Computed values

MACE-MPA-0 (machine-learned potential) gives the point defect Cu$_{\mathrm{Pt}}$ in Mg5 Pt1 Y1 (space group Cmcm, #63) (1 in 6) a substitutional energy of 2.11 eV.

r2SCAN gives a neutral Se-on-S antisite (site 4 of 6) in Ti2Sn3S6Se4 (space group P3m1) (45-atom cell, from the pure elements) (remark: doubtful: it includes the strain energy of another functional's geometry) a formation enthalpy of 0.24 eV.

evGW0@r²SCAN predicts that O4 Sn1 Zr1 (space group I4$_{1}$md, #109) has a calculated E$_{gap}$ of 4.32 eV.

r2SCAN gives the (100) surface of LaAu2ZnGa (space group I-4m2) (6.5 Å film) a surface energy γ of 1.11 J m⁻².

HSE06 gives Pd1 Pt1 S4 (space group Fdd2, #43) (remark: doubtful: it includes the strain energy of another functional's geometry) a formation energy from the elements of -0.15 eV/atom.

vdW-DF3-opt2 gives an atomically thin sheet of LiCN$_{4}$H$_{2}$O an electron affinity χ of 1.66 eV.

optPBE-vdW predicts that Cu5 Ni1 Pt4 (space group C2/m, #12) (remark: doubtful: it includes the strain energy of another functional's geometry) has a formation energy from the elements of -0.08 eV/atom.

WC gives the (110) surface plane of tetrataenite (FeNi) (5.2 Å film) a WF of 4.38 eV.

HSE06+D3(BJ) gives Bi3 Sb2 Sc1 Te9 (space group P3m1, #156) a calculated largest spacing between adjacent energy levels near the Fermi level of 0.706 eV and a calculated energy gap between occupied and unoccupied states of 0.706 eV.

r2SCAN gives the neutral point defect V$_{\mathrm{Ir}}$ in Al4 Ir1 Ni1 Ru4 (space group P4mm, #99) (40-atom cell) an average outward displacement of the defect's nearest neighbors of -0.135 Å and a maximum host-atom displacement of 0.335 Å.

r2SCAN gives a neutral As vacancy (site 2 of 2) in Ga5N2PAs2 (space group Cm) (30-atom cell) an average outward displacement of the defect's nearest neighbors of -0.297 Å and a maximum host-atom displacement of 0.392 Å.

HISS+SOC predicts that the (100) surface of AlHfNbO6 (space group P42nm) (7.0 Å film) has a calculated minimum vertical band gap of 4.902 eV.

mBEEF predicts that Al1 Pt5 (space group P-62m, #189) has an electronic DOS in a window of about ±0.4 eV centered on the Fermi energy of 0.956 states/eV per atom.

r2SCAN gives the (100) surface plane of B2 La1 N1 Rh2 (space group I4/mmm, #139) (9.7 Å film) a ⟨d$_{NN}$⟩ of 1.895 Å, a geometric slab thickness excluding atomic radii of 7.698 Å and a shortest nearest-neighbor distance of 1.404 Å.

LDA gives the neutral point defect V$_{\mathrm{Zn}}$ (site 2 of 3) in 6H-ZnS (36-atom cell) a maximum atom-resolved spin moment of 0.000 Bohr magnetons.

r2SCAN gives the (100) surface of Sr5N2S2 (space group C2/m) (11.3 Å film) a surface energy γ of 0.45 J m⁻².

r2SCAN gives Na substituting for Nb in A15 Nb3Ge (space group Pm-3n) (1 in 24) an electronic DOS in a window of about ±0.4 eV centered on the Fermi energy of 0.874 states/eV per atom.

HSE03 gives Ge3 Nb2 Si3 Ti1 (space group C2, #5) a volume per atom of 15.1 Å3/atom.

r2SCAN gives the (100) surface plane of Bi1 Br1 Mn1 S2 (space group C2/m, #12) (12.5 Å film) (remark: not the ground state) a maximum atom-resolved spin moment of 4.495 Bohr magnetons.

LDA gives Cs1 H1 Se1 (space group P2$_{1}$/m, #11) a harmonic mean of the directional hole effective masses of 0.879 m_e.

PET-MAD-S 1.6 (machine-learned potential) predicts that the (11-20) surface of In3Te2 (space group R-3m) (4.3 Å film) has a surface energy γ of 0.27 J m⁻².

optB88-vdW gives Mo2 S5 Se5 W3 (space group Cm, #8) a calculated minimum vertical band gap of 1.445 eV.

r2SCAN predicts that the (100) surface plane of Ag1 Au1 Zr6 (space group I4/mmm, #139) (6.7 Å film) has a surface energy γ of 1.71 J m⁻².

r2SCAN predicts that the neutral point defect Pt$_{\mathrm{Cu}}$ in Cu2 Pt3 (space group R-3m, #166) (35-atom cell, Cu-rich) has a formation enthalpy of 0.50 eV.